First-principles data

rhombohedral Y2O3 (R-3c) | an optimally tuned hybrid (PBE-based) | tuned short-range exact-exchange mixing parameter: 27.2 % | spread of the Wannier function used for tuning: 1.16 Å²